## Ta3V5Ru16ZnSi7 (I-4m2)
DFT (r2SCAN) results
atomic volume: 13.4 Å³ per atom

## CrFe7Be15Si (R3m)
DFT (r2SCAN) results
formation enthalpy: -0.21 eV/atom